First-principles data

2H-molybdenum(IV) sulfide, N-on-S substitution neighboring a Ta-on-Mo substitution, 2H polytype, at the measured lattice, charge -1, Cs symmetry
functional: DFT-PBEsol
mean N–Mo distance (defect N to 2 Mo neighbours): 2.003 Å